DFT results

According to r2SCAN+D4, CsLi2BiBr6 (R-3) (+1% biaxial strain in the (10-10) plane) has a static dielectric constant of 9.2.
At the PBEsol level, Sc2OSeF2 (R-3m) shows a static dielectric constant of 23.1.